DFT results

SiO2(101) (α-cristobalite) with 4.9 F nm⁻², ligand transfer F* + SiF2Cl2 → Cl* + SiF3Cl, which hands Cl to a top Si atom (originally bonded to 3 O and 1 F), 1.63 nm² cell / r2SCAN+rVV10 / length of the new Cl-Si bond in the product 2.01 Å